DFT results

PBEsol ΔSCF on r2SCAN+rVV10 geometries gives a C atom (in C2H6Ga; bonded to 3 H and Ga; one of 2 alike) of reacted GaMe3 (split into C2H6Ga (on O) and CH3 (on Si)) on amorphous SiO₂ bearing 4.1 silicon-bound CH₃ groups per square nanometer (at a coverage of 0.69/nm²) (remark: not checked against measurements; one small patch, and a learned potential made the glass; other products may be lower) a core-level C 1s binding-energy shift (relative to C bonded to 3 H and Ga in gaseous GaMe3) of -0.24 eV. PBEsol ΔSCF on r2SCAN+rVV10 geometries predicts that a C atom (bonded to 3 H and C; one of 4 alike) of intact adsorbed SiH3(NiPr2) on Ru(0001), with a quarter layer of O in hcp hollows (2×2) (coverage 0.99 per nm²) (remark: not checked against measurements; at best metastable, as a reacted form is lower; the hole is probably overscreened in this small cell) has a core-level C 1s binding-energy shift (relative to C bonded to 3 H and C in gaseous SiH3(NiPr2), after adding the adsorbate-free surface's work function) of -0.74 eV. HSE06 ΔSCF on r2SCAN+rVV10 geometries predicts that a C atom (bonded to 3 H and C; 3.1 Å above the adsorbate-free surface's top heavy atom) of intact adsorbed Ru(EtCp)2 on clean α-Al₂O₃(0001) (at a coverage of 0.73/nm²) (remark: not checked against measurements) has a core-level C 1s binding-energy shift (relative to C bonded to 3 H and C in gaseous Ru(EtCp)2) of -0.01 eV.